Computed values

## a-Sb27Ga17Ge6Te50
r2SCAN+rVV10 results
remark: a learned potential made the glass
harmonic heat capacity (500 K): 0.219 J/(g K)
harmonic heat capacity (600 K): 0.219 J/(g K)

## amorphous 63.4SiO2-24.2Al2O3-12.4TiO2 (mol%)
r²SCAN results
remark: a learned potential made the glass
formation energy: -2.987 eV/atom

## a-As5Te81Se14
r2SCAN+rVV10 results
remark: a learned potential made the glass
density: 5.558 g/cm³
Young's modulus: 19.648 GPa
mean coordination: 2.321
mean bond length: 2.775 Å
formation energy: 0.114 eV/atom

## a-SiO1.581N0.279
r2SCAN+rVV10 results
remark: a learned potential made the glass
mean Born charge (N): -1.96 e
mean Born charge (O): -1.66 e
mean Born charge (Si): 3.18 e

## amorphous 25.6Ga2O3·24.8In2O3·49.6ZnO
r2SCAN+rVV10 results
remark: a learned potential made the glass
density: 5.93 g/cm³

## a-Al25Hf12.5O62.5, O self-interstitial (O(i)), mean over sites
r²SCAN results
remark: the same calculation in HSE06 failed its lab check; a learned potential made the glass
transition level above valence band (+1/0): 0.22 eV
transition level above valence band (0/-1): 1.07 eV
transition level above valence band (-1/-2): 0.83 eV
transition level above valence band (0/-2): 0.95 eV

## a-Al0.79Hf0.21O0.705N0.6
r2SCAN+rVV10 results
remark: a learned potential made the glass
mean Born charge (Al): 2.72 e
mean Born charge (Hf): 4.40 e
mean Born charge (N): -2.56 e
mean Born charge (O): -2.20 e

## amorphous 69.3SiO2-19.6Y2O3-11.1Al2O3 (mol%)
r2SCAN+rVV10 results
remark: a learned potential made the glass
electronic dielectric constant: 2.79
static dielectric constant: 8.23